GGA-PBEsol predicts that NaScS2 [P-3m1] has a formation enthalpy of -1.8 eV per atom.